CsNi<sub>2</sub>F<sub>6</sub>(111) surface (#227), terminated by 3 F, with 3 Ni beneath by r²SCAN → electron work function 6.42 eV
CuAuSe<sub>4</sub> (#11), Cl incorporated on the Se sublattice, 2e site (0.65, 0.25, 0.07) by DD-RSH-CAM (remark: further charges may be stable) → transition level ε(0/+) measured from the VBM 0.38 eV, transition level ε(0/+) measured down from the CBM 0.02 eV
YMgTl(0001) surface (#189), Mg<sub>3</sub>Tl<sub>2</sub>-terminated, with Y<sub>3</sub>Tl beneath by r²SCAN → electron work function 3.91 eV
Ag<sub>3</sub>AuF<sub>8</sub>(001) surface (#21), terminated by half a layer of AgF<sub>2</sub>, with Ag beneath by r²SCAN → isotropic surface stress f (tensile positive) -1.0 N/m
4H-carborundum, complex formed by Cl incorporated on the C sublattice and the H interstitial by HSE → transition level ε(+/2+) measured from the VBM 2.26 eV, transition level ε(+/2+) measured down from the CBM 0.88 eV, transition level ε(0/+) measured from the VBM 2.62 eV, transition level ε(0/+) measured down from the CBM 0.52 eV, transition level ε(−/0) measured from the VBM 3.01 eV, transition level ε(−/0) measured down from the CBM 0.13 eV
Ag<sub>3</sub>O(10-10) surface (#162), O-terminated, with 2 Ag beneath by r²SCAN → surface energy 0.86 J/m^2
ScAsS3 (Pnma), Se on As's site by r2SCAN+rVV10 with HSE06 band edges → transition level ε(0/+) measured from the VBM 0.59 eV, transition level ε(0/+) measured down from the CBM 1.00 eV, transition level ε(−/0) measured from the VBM 1.03 eV, transition level ε(−/0) measured down from the CBM 0.56 eV
2H-tungsten disulphide, S vacancy defect by DD-RSH-CAM → emission linewidth at 300 K for hole capture by the -1 charge state 0.17 eV
hafnium silicon selenide (#129), Hf and Si on each other's sites, charge: 0 by r²SCAN → energy cost of swapping two nearby atoms 4.95 eV
Ca<sub>3</sub>Ga<sub>3</sub>Al<sub>2</sub>(001) surface (#63), CaGa-terminated, with Ca beneath by r²SCAN → electron work function 3.18 eV
Sr<sub>4</sub>Mg<sub>3</sub>Ag(001) surface (#123), Mg-terminated, with Sr, Mg, Sr and Ag beneath by r²SCAN → electron work function 3.36 eV
CaC2O4 (Pmna), N on O's site, site 8i at 0.18 0.05 0.39 by r2SCAN with HSE06 band edges → zero-phonon line for hole capture in charge state -1 3.06 eV, reorganisation energy λ for hole capture by a centre of charge -1 1.02 eV, mean phonon energy ħω for hole capture at q = -1 94 meV, lower bound on the HR factor for hole capture at charge -1 10.9, classical barrier ΔE<sub>b</sub> for non-radiative hole capture in the -1 charge state 1.01 eV, vertical emission energy for radiative hole capture by the -1 state 2.03 eV
rutile (titania), Pt incorporated on the Ti sublattice by r2SCAN with HSE06 band edges → transition level ε(+/2+) measured from the VBM 0.63 eV, transition level ε(+/2+) measured down from the CBM 2.75 eV, transition level ε(0/+) measured from the VBM 0.79 eV, transition level ε(0/+) measured down from the CBM 2.59 eV, transition level ε(−/0) measured from the VBM 2.70 eV, transition level ε(−/0) measured down from the CBM 0.68 eV
Ni2W(CN)8 (I4/mcm, tetragonal), neutral missing carbon atom, under carbon-rich conditions by r²SCAN → change in total magnetization 0.0 Bohr magnetons
CsCuS4 (P212121), (010) surface, ending in S over CuS, from the bulk band edges by r2SCAN+rVV10 → electron affinity 3.04 eV
MgGa<sub>2</sub>SiN<sub>4</sub> (#121), antisite Ga on the Mg sublattice by r2SCAN with HSE06 band edges → transition level ε(0/+) measured from the VBM 4.15 eV, transition level ε(0/+) measured down from the CBM 0.05 eV
HfRh0.5Co0.5 (Pm-3m), random alloy by r²SCAN → average nearest-neighbor distance d(Hf–Rh) 2.80 Å, average nearest-neighbor distance d(Hf–Co) 2.77 Å
silver zinc phosphate (#14), N incorporated on the O sublattice, site 4e, (x, y, z) = (0.48, 0.54, 0.72), μ limit with the lowest defect E<sub>form</sub> by r2SCAN with HSE06 band edges → defect formation energy ΔH<sub>D</sub>,q (q = +1, E<sub>F</sub> = E<sub>V</sub>) 4.09 eV, defect formation energy ΔH<sub>D</sub>,q (q = 0, E<sub>F</sub> = E<sub>V</sub>) 3.98 eV, defect formation energy ΔH<sub>D</sub>,q (q = -1, E<sub>F</sub> = E<sub>V</sub>) 6.01 eV
delafossite YCuO2 (R-3m), (01-12) surface, ending in O over YCu, from the bulk band edges by HSE → electron affinity 1.45 eV
indium(III) phosphide, indium–phosphorus divacancy by HSE (remark: v_In can rearrange into a lower defect) → E<sub>bind</sub> for Fermi level in the middle of the gap (> 0 is attractive) 2.35 eV, E<sub>bind</sub> for Fermi level at the conduction band minimum (> 0 is attractive) 1.50 eV
Sr<sub>2</sub>Bi<sub>2</sub>Ti<sub>2</sub>OF<sub>2</sub> (#139), dilute Si solute by r²SCAN (remark: it replaces Bi) → enthalpy of solution at saturation 1.70 eV, volume change -10.0 Å³ per solute atom
CrMoTe4 (P1) by r2SCAN+rVV10 → V/N 26.1 Å^3/atom
Zn(N3)2 (C2), (20-1) surface, ending in half a plane of N over N, from the bulk band edges by r²SCAN → electron affinity 2.94 eV
gallium(III) antimonide, complex formed by Si incorporated on the Sb sublattice and the H interstitial by HSE (remark: shallow levels aren't counted) → lowest-energy charge state throughout the bandgap 0 e
Sr<sub>3</sub>AlSb<sub>3</sub> (#64), antisite Al on the Sb sublattice, 8f (0, 0.21, 0.39) by r2SCAN+rVV10 with HSE06 band edges → transition level ε(0/+) measured from the VBM 0.18 eV, transition level ε(0/+) measured down from the CBM 0.85 eV, transition level ε(−/0) measured from the VBM 0.47 eV, transition level ε(−/0) measured down from the CBM 0.55 eV
Cd2GeP4 (Pnma), P vacancy, site 4c at 0.1 0.25 0.96, in the growth that favours it most by r2SCAN with HSE06 band edges → defect formation energy ΔH<sub>D</sub>,q (q = +1, E<sub>F</sub> = E<sub>V</sub>) 0.94 eV, defect formation energy ΔH<sub>D</sub>,q (q = 0, E<sub>F</sub> = E<sub>V</sub>) 1.53 eV, defect formation energy ΔH<sub>D</sub>,q (q = -1, E<sub>F</sub> = E<sub>V</sub>) 2.20 eV, defect formation energy ΔH<sub>D</sub>,q (q = -2, E<sub>F</sub> = E<sub>V</sub>) 3.22 eV, defect formation energy ΔH<sub>D</sub>,q (q = -3, E<sub>F</sub> = E<sub>V</sub>) 4.54 eV
BaSr<sub>2</sub>O<sub>3</sub> (#164), Cl incorporated on the O sublattice, Wyck. 1b, frac. coords. 0 0 0.5 by r2SCAN with HSE06 band edges (remark: further charges may be stable) → transition level ε(0/+) measured from the VBM 4.14 eV, transition level ε(0/+) measured down from the CBM 0.01 eV
elemental silicon, K<sub>i</sub> migration, q=+1 by r²SCAN → E<sub>m</sub> (3D) 1.45 eV
Cu<sub>2</sub>GaAlTe<sub>4</sub>(001) surface (#82), terminated by Ga (out of CuGa), with 2 Te beneath, from the bulk band edges by HSE → electron affinity 3.46 eV
Ir<sub>3</sub>S<sub>8</sub> (#148), Ir and S on each other's sites, charge: 0 by r²SCAN → energy cost of swapping two nearby atoms 4.73 eV
cobalt distannide(110) surface (#140), terminated by half a layer of Sn, with Sn beneath by r²SCAN → surface energy 0.74 J/m^2
NdGa3(BO3)4 (R32), Nd on Ga's site, in the growth that favours it most by r2SCAN with HSE06 band edges → defect formation energy ΔH<sub>D</sub>,q (q = +1, E<sub>F</sub> = E<sub>V</sub>) 1.20 eV, defect formation energy ΔH<sub>D</sub>,q (q = 0, E<sub>F</sub> = E<sub>V</sub>) 2.32 eV, defect formation energy ΔH<sub>D</sub>,q (q = -1, E<sub>F</sub> = E<sub>V</sub>) 8.12 eV, defect formation energy ΔH<sub>D</sub>,q (q = -2, E<sub>F</sub> = E<sub>V</sub>) 14.07 eV